DFT results

- Cd$_2$MgSeTe$_2$ (Cm, monoclinic), at 4 GPa: GW (G0W0 from r²SCAN) calculated band gap 2.47 eV
- solid hydrogen peroxide (HO) (P41212), +2.4% biaxial strain in the (110) plane: DFT-LDA calculated band gap 4.73 eV
- Al$_3$Ga$_2$InAs$_6$ (Pmm2, orthorhombic): MS-PBEl calculated band gap 0.93 eV
- AgYAs (P6$_3$/mmc, hexagonal), on the lattice of YPdAs: DFT (PBEsol) calculated band gap 0.00 eV